InGaZnO4 in the amorphous phase, O atom (bonded to 2 Ga and 1 Zn; 2.94 Å from the defect) at an O vacancy holding one H (charge +1; as H on metal; the missing O was bonded to 1 In and 3 Ga; nearest metals Ga at 2.0 Å, Ga at 2.3 Å, Ga at 2.4 Å, In at 2.5 Å and Ga at 3.7 Å)
functional: r2SCAN meta-GGA
remark: not checked against measurements; a learned potential made the glass; without the cell's charged background, about 0.2 eV higher per unit of positive charge; with the core hole its sign may differ
initial-state ΔBE(O 1s) vs. the O mean in the defect-free film: 0.01 eV
initial-state O 1s core-level binding energy shift relative to the same atom in the defect-free structure: -0.01 eV